First-principles data

Formula, Method, Remark, Solute segregation energy from the preferred site in bulk copper (negative for binding) [eV]
"O in fcc Cu: grain-boundary diffusion, Σ9 (221)[1-10] symmetric tilt", RPBE, the same calculation in r2SCAN missed its lab check, -0.76